First-principles data

DFT-HSE06 predicts that C on O's site next to P on Si's site in alpha-quartz SiO2 (space group P3221) (charge 0, spin 1/2, about C1 symmetry, nucleus: P with 3 O at 1.57 to 1.58 Å and 1 C at 1.64 Å, part of the defect, 1.64 Å from the atom with the most spin) has a net spin on the atom (in its Voronoi cell) of 0.059 electrons, a net s spin on the atom (in its PAW sphere) of -0.005 electrons, a net p spin on the atom (in its PAW sphere) of 0.007 electrons and a net d spin on the atom (in its PAW sphere) of 0.033 electrons.
PBEsol on HSE06 geometries predicts that the vacancy-Li pair (V_{Si}–Li_{i}) in Si (charge +1, spin 1, about Cs symmetry, nucleus: Si with 3 Si at 2.32 to 2.36 Å and 1 Li at 2.54 Å, 4.26 Å from the atom with the most spin) has a net spin on the atom (in its Voronoi cell) of 0.241 electrons.
DFT-HSE06 predicts that a C-on-O substitution (C_{O}) in ferroelectric orthorhombic HfO2 (charge +1, spin 1/2, on the O site with 4 Hf at a mean 2.18 Å, about C1 symmetry, nucleus: Hf with 7 O at 2.04 to 2.25 Å, 4.52 Å from the atom with the most spin) (remark: the electron may be partly the host's own) has a net spin on the atom (in its Voronoi cell) of 0.005 electrons, a net p spin on the atom (in its PAW sphere) of 0.001 electrons and a net d spin on the atom (in its PAW sphere) of 0.005 electrons.
r2SCAN on HSE06 geometries predicts that P on Si's site in beta-Si3N4 (space group P63/m) (charge 0, spin 1/2, about C1 symmetry, nucleus: Si with 4 N at 1.72 to 1.74 Å, 3.15 Å from the atom with the most spin) (remark: this charge is never the stable one) has a net spin on the atom (in its Voronoi cell) of 0.041 electrons.
DFT-HSE06 gives P on Si's site next to a vacancy of Si in zinc-blende SiGe (space group F-43m) (an ordered alloy, charge 0, spin 1/2, about C1 symmetry, nucleus: Si with 4 Ge at 2.40 to 2.49 Å, 5.81 Å from the atom with the most spin) (remark: the ground state is unsure) a net spin on the atom (in its Voronoi cell) of 0.040 electrons, a net s spin on the atom (in its PAW sphere) of 0.004 electrons and a net p spin on the atom (in its PAW sphere) of 0.015 electrons.
r2SCAN on HSE06 geometries gives the H-H pair (H_{i}–H_{i}) in 4H-SiC (space group No. 186) (4H polytype, charge -1, spin 1/2, about C1 symmetry, nucleus: C with 4 Si at 1.86 to 1.90 Å and 1 H at 2.00 Å, 2.0 Å from the atom with the most spin) (remark: this charge is never the stable one) a net spin on the atom (in its Voronoi cell) of 0.059 electrons.
DD-PBE0 on HSE06 geometries predicts that a divacancy (V2) (V_{Ge}–V_{Ge}) in Ge (at the measured lattice, charge -2, spin 1, about C2h symmetry, nucleus: Ge with 4 Ge at 2.45 to 2.49 Å, 4.41 Å from the atom with the most spin, mean of 2 alike) (remark: the ground state is unsure; probably depends on the cell's size) has a net spin on the atom (in its Voronoi cell) of 0.011 electrons.
DFT-HSE06 predicts that the O-H pair (O_{N}–H_{i}) in Si2N2O (space group No. 36) (charge -1, spin 1/2, about C1 symmetry, nucleus: Si with 1 O at 1.76 Å, 3 N at 1.77 to 1.82 Å and 1 Si at 2.48 Å, with the most spin) (remark: this charge is never the stable one) has a net spin on the atom (in its Voronoi cell) of 0.309 electrons, a net s spin on the atom (in its PAW sphere) of 0.049 electrons, a net p spin on the atom (in its PAW sphere) of 0.074 electrons and a net d spin on the atom (in its PAW sphere) of 0.027 electrons.
PBEsol on HSE06 geometries predicts that an oxygen–tin divacancy (V_{O}–V_{Sn}) in rutile SnO2 (charge -1, spin 1/2, about C1 symmetry, nucleus: Sn with 6 O at 2.02 to 2.08 Å, 2.07 Å from the atom with the most spin) has a net spin on the atom (in its Voronoi cell) of -0.006 electrons.
PBEsol on HSE06 geometries gives an O vacancy (V_{O}) in cubic Y2O3 (charge +1, spin 1/2, about C1 symmetry, nucleus: Y with 5 O at 2.21 to 2.31 Å, with the most spin) a net spin on the atom (in its Voronoi cell) of 0.208 electrons.
DFT-HSE06 predicts that a Fe-on-Hf substitution (Fe_{Hf}) in ordered Hf0.5Zr0.5O2 (space group No. 7) (polar orthorhombic phase, Hf and Zr in alternate (001) planes, charge +2, spin 2, about C1 symmetry, nucleus: Hf with 7 O at 2.10 to 2.23 Å, 3.7 Å from the atom with the most spin) (remark: a lower, rearranged state exists; the ground state is unsure) has a net spin on the atom (in its Voronoi cell) of -0.004 electrons and a net d spin on the atom (in its PAW sphere) of -0.003 electrons.
DD-PBE0 on HSE06 geometries gives a Fe-on-Zr substitution (Fe_{Zr}) in monoclinic ZrO2 (charge +2, spin 3, about C1 symmetry, nucleus: Fe with 6 O at 1.80 to 2.21 Å, part of the defect and with the most spin) a net spin on the atom (in its Voronoi cell) of 3.538 electrons.